Calculated properties

ordered Hf₀.₂₅Zr₀.₇₅N (Pm3̄m) was studied in WC (remark: doubtful: it includes the strain energy of another functional's geometry), where its excess enthalpy over a mechanical mixture of Fm3̄m ZrN and Fm3̄m HfN equals 0.328 meV per atom.